Compound, Functional, Remark, Electron barrier height [eV], Hole barrier height [eV]
Ag(111)/Na3Sb(0001), r²SCAN+rVV10 with HSE06 band edges, this method failed a lab check: a barrier's change between two metals on one substrate, 0.121, 0.766